{"compound": "lanthanum orthotantalate", "space_group": "Pbca", "system": "-1.2% biaxial strain in the (001) plane", "method": "PBEsol", "computed minimum direct band gap [eV]": 2.595}